Crystal & Functional & Segregation energy per point defect [eV] & GB energy [J/m2] & Excess volume Vex [Å] & Area-specific resistance [fΩ m²] \\
\hline
Ru GB (11-21) with interstitial impurities (O at site 1, S at site 2) & r²SCAN & -0.332 & 0.512 & 1.05 & 1.112 \\